BiSbSe2Br2 in P3m1 by r2SCAN+rVV10 => energy of formation -0.54 eV/atom
Ge2Br in P-3m1 by r2SCAN+D4 => volume 27.3 Å³/atom
Pb2TeO5 in C2/c by HSE06 hybrid DFT => static permittivity 27.0
Th2O2NF in P-4m2 by HSE06 hybrid DFT => volume 15.0 Å³/atom